Calculated properties

reaction SiH3CH3* → CH3* + SiH3* on Si-terminated PtSi(011) (axes b < a < c) precovered with 17.7 Pt per nm², 1.58 nm² cell by harmonic transition-state theory on r2SCAN+rVV10//rev-vdW-DF2 (remark: the same calculation in rev-vdW-DF2 missed its lab check on clean surfaces' barriers; an adsorbed state may be short-lived; it may split as it lands; only an estimate, as no saddle converged) -> log10 k_fwd (s⁻¹) at 200 °C 6.0, log10 k_fwd (s⁻¹) at 300 °C 6.9, log10 k_fwd (s⁻¹) at 400 °C 7.5
CHNH2* dissociation to CNH2* + H* at the (111) surface of platinum by harmonic transition-state theory on optB88-vdW//rev-vdW-DF2 (remark: the same calculation in rev-vdW-DF2 missed its lab check on barriers) -> log10 k_fwd (s⁻¹) at 200 °C 7.5, log10 k_fwd (s⁻¹) at 300 °C 8.7, log10 k_fwd (s⁻¹) at 400 °C 9.6, base-10 logarithm of the per-site reverse rate constant in s⁻¹ at 300 °C and unit coverages 2.6
reaction SiH2I2* → SiH2I* + I* on Si-terminated IrSi(011) (axes b < a < c) precovered with 2.5 CH2CHCH2 per nm², 1.57 nm² cell by harmonic transition-state theory on RPBE//rev-vdW-DF2 (remark: it may split as it lands; the saddle is mainly another motion than the bond's breaking; the reactant is unbound in this method, so this means little) -> log10 k_fwd (s⁻¹) at 200 °C -5.6, log10 k_fwd (s⁻¹) at 300 °C -2.4, log10 k_fwd (s⁻¹) at 400 °C -0.2
loss of one F atom from adsorbed Al(CH3)3F to the Al/Ru-terminated RuAl(110) surface, leaving Al(CH3)3* and F* by harmonic transition-state theory on rev-vdW-DF2 (remark: this method missed its lab check on barriers; a bond is so stretched that an adsorbate may be little more than its pieces; only an estimate, as no saddle converged) -> log10 k_fwd (s⁻¹) at 200 °C 9.7, log10 k_fwd (s⁻¹) at 300 °C 10.2, log10 k_fwd (s⁻¹) at 400 °C 10.6
reaction Al(N(CH3)2)3* → Al(N(CH3)2)2* + N(CH3)2* on Al-terminated θ-CuAl2(001) precovered with 3.3 (Cp) per nm², 1.83 nm² cell by harmonic transition-state theory on optB88-vdW//rev-vdW-DF2 (remark: the same calculation in rev-vdW-DF2 missed its lab check on clean surfaces' barriers; the surface itself rearranges; the layer rearranges into a higher form than its reference, and a lower one may exist; the search may have missed a lower arrangement of the layer; may be too fast, as any rise to the separated fragments isn't counted) -> log10 k_fwd (s⁻¹) at 200 °C -5.5, log10 k_fwd (s⁻¹) at 300 °C -2.7, log10 k_fwd (s⁻¹) at 400 °C -0.7, log10 of the probability of reaction per impinging gas molecule at 300 °C, provided the layer does not block it -10.0
the reaction CH3OH* → CH3O* + H* on Rh(111) precovered with 1.9 (MeCp) per nm², 1.57 nm² cell by harmonic transition-state theory on rev-vdW-DF2 (remark: this method missed its lab check on clean surfaces' barriers) -> log10 k_fwd (s⁻¹) at 200 °C 6.7, log10 k_fwd (s⁻¹) at 300 °C 7.5, log10 k_fwd (s⁻¹) at 400 °C 8.1, base-10 logarithm of the per-site reverse rate constant in s⁻¹ at 300 °C and unit coverages 7.0
reaction Ru(EtCp)(dmpd)* → Ru(dmpd)* + (EtCp)* on Ru(10-15) precovered with 1.2 (EtCp) per nm², 1.69 nm² cell, dmpd: 2,4-dimethylpentadienyl by harmonic transition-state theory on optB88-vdW//rev-vdW-DF2 (remark: the same calculation in rev-vdW-DF2 missed its lab check on clean surfaces' barriers; the barrier may be far too high, as the path may not begin at the reactant's lowest pose; the saddle is mainly another motion than the bond's breaking; may be too fast, as any rise to the separated fragments isn't counted) -> log10 k_fwd (s⁻¹) at 200 °C 0.1, log10 k_fwd (s⁻¹) at 300 °C 2.0, log10 k_fwd (s⁻¹) at 400 °C 3.4, log10 of the probability of reaction per impinging gas molecule at 300 °C, provided the layer does not block it 0.0
reaction AlH(CH3)2* → AlH(CH3)* + CH3* on Al-terminated γ-TiAl(110) precovered with 10.2 CH3 per nm², 1.37 nm² cell by harmonic transition-state theory on r2SCAN+rVV10//rev-vdW-DF2 (remark: the same calculation in rev-vdW-DF2 missed its lab check on clean surfaces' barriers; the surface itself rearranges; an adsorbed state may be short-lived; it may split as it lands; the layer has a lower arrangement that the search missed; the energy of spin polarization is rev-vdW-DF2's; the layer rearranges into a higher form than its reference, and a lower one may exist; may include a further rebuilding of the surface; the slab's lower magnetic state isn't used; may be too fast, as any rise to the separated fragments isn't counted) -> log10 k_fwd (s⁻¹) at 200 °C -21.7, log10 k_fwd (s⁻¹) at 300 °C -16.0, log10 k_fwd (s⁻¹) at 400 °C -12.0